DFT results

[HSE06 on r2SCAN geometries] low-density a-InGaZnO₄ (ρ = 5.53 g/cm³), O atom (bonded to 1 Ga and 2 Zn; to 2 Ga and 1 Zn without the defect; 3.55 Å from the defect) at interstitial H (charge -1; as a hydroxyl; nearest metals Zn at 2.3 Å, In at 2.6 Å, Zn at 2.9 Å, In at 2.9 Å and Ga at 2.9 Å) (remark: such values missed their lab check; a learned potential made the glass; metals trap two of the electrons, and in HSE06 such forms are almost never as stable as charge +1): quadrupole coupling C_Q of ¹⁷O = -4.64 MHz